First-principles data

r2SCAN gives an O atom (bonded to 2 In and 1 Zn; 3.46 Å from the defect) at an O vacancy (charge +2; the missing O was bonded to 2 Ga and 1 Zn; nearest metals Zn at 2.3 Å, Ga at 2.5 Å, Ga at 2.7 Å, In at 3.3 Å and Ga at 3.8 Å) in amorphous InGaZnO4 of low density (5.24 g/cm³) (remark: such values missed their lab check; a learned potential made the glass; includes a lasting rearrangement of the glass) a quadrupole coupling C_Q of ¹⁷O of 3.85 MHz and a field-gradient asymmetry η of 0.66.